With PET-OMat-S (machine-learned potential), we obtain for CrN in I4/mmm (+1.5% shear strain between [110] and [001]) an energy relative to the unstrained cell of 0.620 meV/atom and a shear stress of 1.587 GPa.
Calculations on CrPb2O5 in C2/m (+1.6% uniaxial strain along [100]) with r2SCAN yield an energy relative to the unstrained cell of 0.894 meV/atom and a uniaxial stress, positive in tension of 1.103 GPa.
With rSCAN, we obtain for cubic BaTiO3 in Pm-3m (+2.4% biaxial strain in the (111) plane, other dimensions held) an energy relative to the unstrained cell of 19.25 meV/atom and a mean in-plane stress, positive in tension of 9.733 GPa.
With rVV10, we obtain for alpha-SnS in Pnma (+2.4% biaxial strain in the (100) plane, other dimensions held) an energy relative to the unstrained cell of 7.629 meV/atom and a mean in-plane stress, positive in tension of 1.840 GPa.
With PET-OMAD-S (machine-learned potential), we obtain for CaFCl in No. 194 (ε_biax = -1% in the (11-20) plane) an energy relative to the unstrained cell of 0.753 meV/atom and a mean in-plane stress, positive in tension of -0.729 GPa.
Calculations on an isolated sheet of SbInSe2Te (under an in-plane biaxial strain of +2%) with PBE+D3 yield an energy relative to the unstrained cell of 6.290 meV/atom and a mean in-plane stress, positive in tension of 1.619 N/m.
With MACE-MPA-0 (machine-learned potential), we obtain for HfZrTiSiO8 in No. 119 (ε_biax = -1% in the (110) plane) an energy relative to the unstrained cell of 2.107 meV/atom and a mean in-plane stress, positive in tension of -2.855 GPa.
With GFN1-xTB (tight binding), we obtain for 4H-Ge in No. 194 (+5.4% [1-100]/[11-20] shear strain) an energy relative to the unstrained cell of 7.010 meV/atom and a shear stress of 1.629 GPa.
With PBEsol, we obtain for rock salt VO (+3% equibiaxial strain in (110), other strain components zero) (remark: doubtful) an energy relative to the unstrained cell of 18.87 meV/atom.
Calculations on HfSSe in No. 156 (+3.6% [11-20]/[1-100] shear strain) with PBE+D3(BJ) yield an energy relative to the unstrained cell of 4.995 meV/atom and a shear stress of 1.922 GPa.
Calculations on FePdNi in No. 44 (uniaxial [010] strain of -1%) with EAM (force field) yield an energy relative to the unstrained cell of 0.168 meV/atom and a uniaxial stress, positive in tension of -0.413 GPa.
With Stillinger-Weber (force field), we obtain for ordered Cd0.5Hg0.5Se in No. 115 (+1% equibiaxial strain in (001), other strain components zero) an energy relative to the unstrained cell of 2.027 meV/atom and a mean in-plane stress, positive in tension of 1.141 GPa.
Calculations on WC-type MoP (+2% equibiaxial strain in (0001), other strain components zero) with SevenNet-0 (machine-learned potential) yield an energy relative to the unstrained cell of 15.38 meV/atom and a mean in-plane stress, positive in tension of 8.082 GPa.
Calculations on cubic perovskite BaZrO3 (ε_biax = -0.75% in the (001) plane) with rigid-ion Morse (force field) yield an energy relative to the unstrained cell of 2.257 meV/atom and a mean in-plane stress, positive in tension of -3.328 GPa.
With PET-MAD-S 1.6+D3(BJ) (machine-learned potential), we obtain for cubic AlP (uniaxial [001] strain of -0.75%) an energy relative to the unstrained cell of 0.261 meV/atom and a uniaxial stress, positive in tension of -0.591 GPa.
Calculations on Ga4TeSe2S in No. 156 (ε_biax = -2.4% in the (0001) plane) with LDA yield an energy relative to the unstrained cell of 10.43 meV/atom and a mean in-plane stress, positive in tension of -3.034 GPa.